MgNi3Si7 (space group R-3c)
functional: DFT (PBEsol)
ΔE$_f$: -0.32 eV per atom

CaPb$_2$Cl$_6$ (space group Immm)
functional: r2SCAN+rVV10
ΔE$_f$: -1.87 eV per atom

CuZnTlP$_4$ (space group F222)
functional: r2SCAN+rVV10
ΔE$_f$: -0.10 eV per atom

sodium hydrosulfide (NaSH) (space group Imm2)
functional: r2SCAN+rVV10
ΔE$_f$: -0.80 eV per atom
expt.: NaSH (II, R-3m): formation enthalpy -236.4 kJ/mol